| Formula | Case | Method | E$_{surf}$ [J/m2] |
|---|---|---|---|
| half-Heusler ScPdSb | (110)-oriented surface, 6.7-Å-thick slab | PBEsol | 1.42 |